First-principles data

| compound | symmetry | system | method | remark | mh* (harmonic average over directions) [mₑ] |
|---|---|---|---|---|---|
| Ba2O6ScTa | P4/mmm, no. 123 | - | revTPSS | doubtful | 1.598 |
| BaPbSn2O6 | Amm2 | +1% biaxial strain in the (001) plane | PBE+D3(BJ) | doubtful | 1.463 |